Calculated properties

[B2GP-PLYP-D3(BJ)//ωB97X-D3(BJ)] dissociative electron capture by gaseous MoOClI to give MoOI + Cl⁻ (remark: not checked against measurements): thermochemical threshold at 0 K = 1.00 eV
[B2GP-PLYP-D3(BJ)//ωB97X-D3(BJ)] electron-impact ion-pair formation from gas-phase Al(SH)3 yielding Al(SH)2⁺ and SH⁻ (remark: not checked against measurements): thermochemical threshold at 0 K = 8.84 eV
[CCSD(T)//ωB97X-D3(BJ)] gas-phase EI fragmentation pathway Nb(NH2)4 + e⁻ → [Nb(NH2)3]⁺ + NH2 + 2e⁻ (remark: not checked against measurements): thermochemical threshold at 0 K = 9.72 eV
[r²SCAN-D4//ωB97X-D3(BJ)] gas-phase dissociative ionization e⁻ + MoO2(Me-amd) → MoO2⁺ + Me-amd + 2 e⁻, Me-amd: N,N'-dimethylacetamidinato (remark: not checked against measurements): thermochemical threshold at 0 K = 13.54 eV
[PBE0-D3(BJ)//ωB97X-D3(BJ)] the gas-phase dissociative electron attachment e⁻ + Cu(hfac)(vtms) → Cu(vtms) + hfac⁻, hfac: hexafluoroacetylacetonato, vtms: vinyltrimethylsilane (remark: not checked against measurements): thermochemical threshold at 0 K = 1.12 eV
[PBE0-D3(BJ)//ωB97X-D3(BJ)] electron-impact fragmentation of Cr(CO)5 gas into the anion Cr(CO)4⁻ and the cation CO⁺ (remark: not checked against measurements): thermochemical threshold at 0 K = 13.95 eV
[ωB97M-V//ωB97X-D3(BJ)] dissociative electron capture by gaseous WCl5 to give WCl4 + Cl⁻ (remark: not checked against measurements): thermochemical threshold at 0 K = -0.94 eV
[r²SCAN-D4//ωB97X-D3(BJ)] the gas-phase ion-pair formation e⁻ + Mo(MeCp)(CO)2(NO) → Mo(MeCp)(CO)(NO)⁻ + CO⁺ + e⁻ (remark: not checked against measurements): thermochemical threshold at 0 K = 14.76 eV
[r²SCAN-D4//ωB97X-D3(BJ)] the gas-phase ion-pair formation e⁻ + WSF2 → WF2⁺ + S⁻ + e⁻ (remark: not checked against measurements): thermochemical threshold at 0 K = 11.87 eV
[PBE0-D3(BJ)//ωB97X-D3(BJ)] gas-phase ion-pair formation e⁻ + SiH3(tBu) → SiH3⁻ + tBu⁺ + e⁻ (remark: not checked against measurements): thermochemical threshold at 0 K = 8.55 eV
[r²SCAN-D4//ωB97X-D3(BJ)] gas-phase dissociative electron attachment e⁻ + SnMe2Br → SnMe2⁻ + Br (remark: not checked against measurements): thermochemical threshold at 0 K = 1.79 eV
[PBE0-D3(BJ)//ωB97X-D3(BJ)] gas-phase dissociative electron attachment e⁻ + AsH2(NHtBu) → AsH2⁻ + NHtBu (remark: not checked against measurements): thermochemical threshold at 0 K = 1.27 eV